Simulation summary

crystal & space group & case & method & result \\
\hline
trigonal RaPbTeO$_{6}$ & P312 & (11$\bar{2}$0) surface, film thickness 11.0 Å & HSE12s & calculated band gap 3.45 eV \\
monoclinic La$_{5}$Ga$_{2}$ & C2/c & Si on the Ga site, substituted fraction x = 1/8 & r2SCAN & substitution energy -0.22 eV \\
Y2Fe3Al & P63/mmc & (10-10) surface, 13.4 Å film & HSE06 & work function 2.75 eV \\
monoclinic RhPt$_{8}$Al$_{2}$ & C2/m & (001) surface, film thickness 5.9 Å & TM & work function 4.81 eV \\
orthorhombic MnFeAl$_{2}$ & Cmcm & - & r2SCAN & density of states within about 0.4 eV of the Fermi level 0.643 states/eV per atom; spin polarisation near the Fermi level -40.61 %; largest spin moment on one atom 3.235 μB \\
rhombohedral Ba$_{2}$NiCu & R3m & (11$\bar{2}$0) surface, film thickness 6.4 Å & HSE06 & calculated band gap 0.00 eV \\
A15 Mo$_{3}$Pt & Pm$\bar{3}$n & Pb on the Pt site, substituted fraction x = 1/8 & PBEsol & substitution energy 2.08 eV \\
tetragonal Ti$_{5}$Si$_{3}$ & I4/mcm & neutral vacant Ti site (14-fold site), 32-atom simulation cell & LDA & density of states within about 0.4 eV of the Fermi level 1.028 states/eV per atom \\